With r²SCAN+rVV10, we obtain for the etch step (*CH2)SiF(CH3)2 + HF(g) + NH3(g) → *CH3 + NH3(g) + SiF2(CH3)2(g) (HF breaking the last Si-C back bond, with NH3 as the proton's relay) on (101)-oriented α-cristobalite SiO2 with 4.9 single surface silanol groups per square nanometer (cell area 1.63 nm²) (remark: this method missed its lab check on barriers; a higher saddle may lie on the way) an activation barrier (from the adsorbed state) of 1.65 eV, a transition-state energy (relative to the separated reactants) of 0.00 eV, a reverse barrier (from the adsorbed products) of 2.25 eV and an overall barrier (largest rise from any state to a later one, desorption included) of 1.65 eV.